At the r2SCAN with semicore states level, an In atom (bonded to 5 O at 2.06 to 2.33 Å) in a-InGaZnO4 at a low density of 5.24 g/cm³ (defect-free, melt-quenched sample 5) (remark: such values missed their lab check, which had only other elements; a learned potential made the glass; the sign means little, as η is near 1) shows a quadrupole coupling constant C_Q of ¹¹⁵In of 268 MHz.